First-principles data

ωB97M-V//r²SCAN+rVV10 predicts that the reaction Hf* + 4 F* + 4 NH3(g) → Hf vacancy + Hf(NH2)4(g) + 4 HF(g) at a top Hf atom (originally bonded to already come out onto the surface, 6.3 Å from its site, and has 6 F) on fluorinated monoclinic HfO2(-111), with 18.3 F per nm² (in a rebuilt form of the surface, 1.31 nm² cell) (remark: r2SCAN+rVV10 missed its lab check on which materials etch; the surface has many rebuilt forms, and lower ones may exist; the surface is metastable, as it has a lower form) has an overall reaction energy per atom removed of 7.78 eV.

r²SCAN+rVV10 gives the etch reaction CuCl2(s) + HCOOH(g) → CuCl(HCOO)(g) + HCl(g) of solid CuCl<sub>2</sub> (C2/m) an overall reaction energy per atom removed of 2.07 eV.

RPBE//r²SCAN+rVV10 gives the reaction In* + 3 F* + 2 CH4(g) → In vacancy + InF(CH3)2(g) + 2 HF(g) at a top In atom (originally bonded to 6 F) on (01-12) facet of InF<sub>3</sub> (lateral cell area of 1.17 nm²) (remark: r2SCAN+rVV10 missed its lab check on which materials etch) an overall reaction energy per atom removed of 4.64 eV.

ωB97M-V//r²SCAN+rVV10 predicts that the etch reaction ZnCl2(s) + H(Me2amd)(g) → ZnCl(Me2amd)(g) + HCl(g) (Me2amd = N,N'-dimethylacetamidinate) of solid ZnCl<sub>2</sub> (Pna21) (remark: only r2SCAN+rVV10 has a lab check's verdict) has an overall reaction energy per atom removed of 2.08 eV.

ωB97M-V//r²SCAN+rVV10 gives the reaction Ni* + 2 F* + 2 HCl(g) → Ni vacancy + NiCl2(g) + 2 HF(g) at a top Ni atom (originally bonded to 5 F) on (110) facet of NiF<sub>2</sub> (lateral cell area of 1.20 nm²) (remark: r2SCAN+rVV10 missed its lab check on which materials etch) an overall reaction energy per atom removed of 4.54 eV.

r²SCAN+rVV10 gives the reaction Ga* + 3 F* + 2 Hhfac(g) → Ga vacancy + GaF(hfac)2(g) + 2 HF(g) at a top Ga atom (originally bonded to 5 F) on 5-fold site on the GaF<sub>3</sub>(01-12) surface (lateral cell area of 2.01 nm²) (remark: this method missed its lab check on which materials etch) an overall reaction energy per atom removed of 3.68 eV.

HSE06-D3(BJ)//r²SCAN+rVV10 predicts that the reaction Ga* + 3 F* + 3 HCl(g) → Ga vacancy + GaCl3(g) + 3 HF(g) at a top Ga atom (originally bonded to 3 F and 2 O) on (010) surface of fluorinated β-Ga<sub>2</sub>O<sub>3</sub>, 11.6 F atoms/nm² (lateral cell area of 1.37 nm²) (remark: r2SCAN+rVV10 missed its lab check on which materials etch; the surface is metastable, as it has a lower form) has an overall reaction energy per atom removed of 3.01 eV.

rev-vdW-DF2//r²SCAN+rVV10 gives the etch reaction CoCl2(s) + 2 CH4(g) → Co(CH3)2(g) + 2 HCl(g) of solid CoCl<sub>2</sub> (R-3m) (remark: only r2SCAN+rVV10 has a lab check's verdict) an overall reaction energy per atom removed of 5.74 eV.

RPBE//r²SCAN+rVV10 predicts that the etch reaction 1/2 Y2O3(s) + 3 HCl(g) + pyridine(g) → YCl3(py)(g) + 1.5 H2O(g) (py = pyridine) of solid Y<sub>2</sub>O<sub>3</sub> (Ia-3) (remark: only r2SCAN+rVV10 has a lab check's verdict) has an overall reaction energy per atom removed of -1.07 eV.

rev-vdW-DF2//r²SCAN+rVV10 gives the reaction Al* + 3 F* + 3 Hacac(g) → Al vacancy + Al(acac)3(g) + 3 HF(g) at a top Al atom (originally bonded to 5 F) on α-AlF<sub>3</sub>(01-12) (CN = 5 site) (lateral cell area of 1.92 nm²) (remark: r2SCAN+rVV10 missed its lab check on which materials etch) an overall reaction energy per atom removed of 3.86 eV.

ωB97M-V//r²SCAN+rVV10 gives the reaction Mg* + 2 Cl* + N2H4(g) → Mg vacancy + MgCl2(N2H4)(g) at a top Mg atom (originally bonded to 5 Cl) on (10-14) facet of MgCl<sub>2</sub> (lateral cell area of 1.56 nm²) (remark: not checked against measurements) an overall reaction energy per atom removed of 2.05 eV.

r²SCAN+rVV10 gives the reaction Sn* + 4 F* + 4 CH4(g) → Sn vacancy + Sn(CH3)4(g) + 4 HF(g) at a top Sn atom (originally bonded to 5 O and 1 F) on fluorine-terminated rutile SnO<sub>2</sub>(110) at 9.3 F nm⁻² (lateral cell area of 1.29 nm²) (remark: this method missed its lab check on which materials etch; sensitive to the slab's thickness; the last uptake includes an O atom's return to its site) an overall reaction energy per atom removed of 9.30 eV.

HSE06-D3(BJ)//r²SCAN+rVV10 gives the etch reaction MgO(s) + 2 Hhfac(g) → Mg(hfac)2(g) + H2O(g) of solid MgO (Fm-3m) (remark: only r2SCAN+rVV10 has a lab check's verdict) an overall reaction energy per atom removed of 0.26 eV.

r²SCAN+rVV10 predicts that the etch reaction LaF3(s) + 3 Hhfac(g) → La(hfac)3(g) + 3 HF(g) of bulk LaF3 (P-3c1) has an overall reaction energy per atom removed of 3.39 eV.

r²SCAN+rVV10 gives the reaction Zr* + 4 F* + Al(CH3)3(g) → ZrF3(CH3)(g) + AlF(CH3)2(g) at the added Zr atom (originally bonded to 6 F) on β-ZrF<sub>4</sub>(100) plus one ZrF<sub>4</sub> formula unit (lateral cell area of 1.54 nm²) (remark: this method missed its lab check on which materials etch) an overall reaction energy per atom removed of 2.25 eV.

rev-vdW-DF2//r²SCAN+rVV10 gives the etch reaction MgF2(s) + 2 pyridine(g) → MgF2(py)2(g) (py = pyridine) of bulk MgF2 (P42/mnm) (remark: only r2SCAN+rVV10 has a lab check's verdict) an overall reaction energy per atom removed of 1.42 eV.

RPBE//r²SCAN+rVV10 gives the reaction Ni* + 2 Cl* + 2 CH3OH(g) → Ni vacancy + Ni(OCH3)2(g) + 2 HCl(g) at a top Ni atom (originally bonded to 5 Cl) on (10-14) facet of NiCl<sub>2</sub> (lateral cell area of 1.44 nm²) (remark: r2SCAN+rVV10 missed its lab check on which materials etch) an overall reaction energy per atom removed of 2.66 eV.

ωB97M-V//r²SCAN+rVV10 gives the etch reaction SnF4(s) + HI(g) → SnF3I(g) + HF(g) of solid SnF<sub>4</sub> (I4/mmm) (remark: only r2SCAN+rVV10 has a lab check's verdict) an overall reaction energy per atom removed of 1.20 eV.

r²SCAN+rVV10 gives the reaction Li* + F* + Al(CH3)3(g) → Li vacancy + Li(CH3)(g) + AlF(CH3)2(g) at a top Li atom (originally bonded to 5 F) on (100) facet of LiF (lateral cell area of 1.18 nm²) (remark: this method missed its lab check on which materials etch) an overall reaction energy per atom removed of 4.66 eV.

ωB97M-V//r²SCAN+rVV10 gives the reaction Sc* + 3 F* + 2 CO(g) → Sc vacancy + ScF3(CO)2(g) at a top Sc atom (originally bonded to 5 F) on 5-fold site on the ScF<sub>3</sub>(100) surface (lateral cell area of 1.62 nm²) (remark: not checked against measurements; the vacancy's form may be peculiar to r2SCAN+rVV10) an overall reaction energy per atom removed of 4.44 eV.

rev-vdW-DF2//r²SCAN+rVV10 predicts that the reaction Zr* + 4 F* + 2 Hacac(g) → Zr vacancy + ZrF2(acac)2(g) + 2 HF(g) at a top Zr atom (originally bonded to already come out onto the surface, 6.4 Å from its site, and has 6 F) on fluorine-terminated m-ZrO<sub>2</sub>(-111) with a F surface density of 18.0 nm⁻² (after surface restructuring, in a cell of 1.33 nm²) (remark: r2SCAN+rVV10 missed its lab check on which materials etch; the surface has many rebuilt forms, and lower ones may exist; the surface is metastable, as it has a lower form) has an overall reaction energy per atom removed of 1.77 eV.

rev-vdW-DF2//r²SCAN+rVV10 predicts that the reaction Zn* + 2 F* + Hacac(g) → Zn vacancy + ZnF(acac)(g) + HF(g) at a top Zn atom (originally bonded to 5 F) on (110) facet of ZnF<sub>2</sub> (lateral cell area of 1.65 nm²) (remark: r2SCAN+rVV10 missed its lab check on which materials etch) has an overall reaction energy per atom removed of 2.71 eV.

HSE06-D3(BJ)//r²SCAN+rVV10 gives the etch reaction HfF4(s) + iPrOH(g) → HfF3(OiPr)(g) + HF(g) of bulk HfF4 (C2/c) (remark: only r2SCAN+rVV10 has a lab check's verdict) an overall reaction energy per atom removed of 2.66 eV.

rev-vdW-DF2//r²SCAN+rVV10 predicts that the reaction Al* + 3 F* + 3 H2(g) → Al vacancy + AlH3(g) + 3 HF(g) at a top Al atom (originally bonded to 3 O and 3 F) on fluorinated α-phase Al<sub>2</sub>O<sub>3</sub>(0001) with 15.3 F per square nanometre (lateral cell area of 1.37 nm²) (remark: r2SCAN+rVV10 missed its lab check on which materials etch) has an overall reaction energy per atom removed of 9.11 eV.

HSE06-D3(BJ)//r²SCAN+rVV10 gives the reaction Cu* + Hhfac(g) → Cu vacancy holding 1 H + Cu(hfac)(g) at a top Cu atom (originally bonded to 1 O) on Cu<sub>2</sub>O(111) at zero adsorbate coverage (lateral cell area of 1.24 nm²) (remark: r2SCAN+rVV10 missed its lab check on which materials etch; its electronic state is in doubt) an overall reaction energy per atom removed of 2.38 eV.

HSE06-D3(BJ)//r²SCAN+rVV10 gives the reaction Y* + 3 F* + 2 SiCl4(g) → Y vacancy + YFCl2(g) + 2 SiFCl3(g) at a top Y atom (originally bonded to 8 F) on (010) facet of YF<sub>3</sub> (lateral cell area of 1.66 nm²) (remark: r2SCAN+rVV10 missed its lab check on which materials etch) an overall reaction energy per atom removed of 5.03 eV.

r²SCAN+rVV10 gives the etch reaction CuI(s) + CO(g) → CuI(CO)(g) of solid CuI (F-43m) an overall reaction energy per atom removed of 0.58 eV.

rev-vdW-DF2//r²SCAN+rVV10 predicts that the reaction Hf* + 4 F* + 3 H2(g) → Hf vacancy + HfH3F(g) + 3 HF(g) at a top Hf atom (originally bonded to 6 F) on (100) facet of HfF<sub>4</sub> (lateral cell area of 1.52 nm²) (remark: r2SCAN+rVV10 missed its lab check on which materials etch) has an overall reaction energy per atom removed of 9.52 eV.

ωB97M-V//r²SCAN+rVV10 gives the reaction Zn* + 2 F* + iPrOH(g) → Zn vacancy + ZnF(OiPr)(g) + HF(g) at a top Zn atom (originally bonded to 4 F and 1 O) on fluorinated wurtzite ZnO(10-10) with 11.9 F/nm² (lateral cell area of 1.34 nm²) (remark: r2SCAN+rVV10 missed its lab check on which materials etch; the surface is metastable, as it has a lower form) an overall reaction energy per atom removed of 2.99 eV.

rev-vdW-DF2//r²SCAN+rVV10 predicts that the etch reaction Ir(s) + 2 HCl(g) + CO(g) → IrCl2(CO)(g) + H2(g) of bulk-phase Ir (Fm-3m) (remark: only r2SCAN+rVV10 has a lab check's verdict) has an overall reaction energy per atom removed of 1.23 eV.

rev-vdW-DF2//r²SCAN+rVV10 predicts that the reaction Pd* + 2 Cl* + PMe3(g) → Pd vacancy + PdCl2(PMe3)(g) at a top Pd atom (originally bonded to 4 Cl) on (110) facet of α-PdCl<sub>2</sub> (lateral cell area of 1.55 nm²) (remark: not checked against measurements) has an overall reaction energy per atom removed of 1.54 eV.

RPBE//r²SCAN+rVV10 gives the reaction Hf* + 4 F* + Al(CH3)3(g) → Hf vacancy + HfF3(CH3)(g) + AlF(CH3)2(g) at a top Hf atom (originally bonded to 6 F) on HfOF<sub>2</sub> (amorphous) (lateral cell area of 1.39 nm²) (remark: r2SCAN+rVV10 missed its lab check on which materials etch; one site of one small amorphous model) an overall reaction energy per atom removed of 0.90 eV.